reaction Ru(EtCp)(dmpd)* → Ru(EtCp)* + dmpd* on Ru(0001) precovered with 0.6 dmpd per nm², 1.59 nm² cell, dmpd: 2,4-dimethylpentadienyl
functional: harmonic transition-state theory on rev-vdW-DF2
remark: this method missed its lab check on clean surfaces' barriers; the path may rise further; only an estimate, as no saddle converged; may be too fast, as any rise to the separated fragments isn't counted; further bonds break past the saddle
log₁₀ of the forward rate constant kf (s⁻¹) at 200 °C: 3.3
log₁₀ of the forward rate constant kf (s⁻¹) at 300 °C: 4.8
log₁₀ of the forward rate constant kf (s⁻¹) at 400 °C: 5.8

the reaction Mo((CH3)3CN)2(CH3)Cl* → Mo((CH3)3CN)2Cl* + CH3* on Mo(110)
functional: harmonic transition-state theory on rev-vdW-DF2
remark: this method missed its lab check on barriers; a ligand is bound by another atom than usual; further bonds break past the saddle
log₁₀ of the forward rate constant kf (s⁻¹) at 200 °C: 11.0
log₁₀ of the forward rate constant kf (s⁻¹) at 300 °C: 11.4
log₁₀ of the forward rate constant kf (s⁻¹) at 400 °C: 11.6